* an intermediate of the gas-phase reaction RuCp2 + Si(NH2)4 → Ru(NH2)Cp + Si(NH2)3(cyclo[CHCHCHCHCH]), singlet, with both the old and the new bonds; second reactant: a molecular model of an amino group; surface modeled: silicon nitride: PBE0-D3(BJ)//ωB97X-D3(BJ) (remark: not checked against measurements) ΔH(298 K) relative to separated reactants 177.4 kJ mol⁻¹
* reaction Ni(tmeda)Cl2* → Ni(tmeda)Cl* + Cl* on Al/Ni-terminated NiAl(110), tmeda: tetramethylethylenediamine: rev-vdW-DF2 (remark: this method missed its lab check; further bonds break past the saddle) activation energy from the adsorbed reactant 0.23 eV, transition-state energy relative to the gas-phase reactant -1.39 eV
* gas-phase dissociative ionization e⁻ + BMe2Cl → BMeCl + CH3⁺ + 2 e⁻: r2SCAN-D4//ωB97X-D3(BJ) (remark: not checked against measurements) thermodynamic threshold (T = 0 K) 14.28 eV
* gas-phase dissociation Hguan → CH3CHNC(N(CH3)2)NHCH(CH3)2 + CH3, parent molecule: N,N'-diisopropyl-N'',N''-dimethylguanidine: ωB97M-V//ωB97X-D3(BJ) (remark: not checked against measurements) BDE at 0 K 3.25 eV